DFT results

Formula	Symmetry	System	Functional	Energy relative to the unstrained cell [meV/atom]	Uniaxial stress, positive in tension [GPa]
orthorhombic BeSiN2	Pna21	-1.6% uniaxial strain along [010]	PBEsol	3.007	-7.132
Hf$_{3}$NbCN$_{2}$	Imm2, #44	[001] axis strained by +1%, remaining dimensions unchanged	PET-OMAD-S (machine-learned potential)	1.634	3.925
TiNb$_{2}$Mn$_{3}$	P4/mmm, #123	uniaxial strain ε = +2.4% along [001]	PET-OMat-S (machine-learned potential)	7.270	6.848
TiWAlC	P$\bar{6}$m2, #187	uniaxial strain ε = +1% along [1$\bar{1}$00]	PET-MAD-S 1.6 (machine-learned potential)	1.090	2.657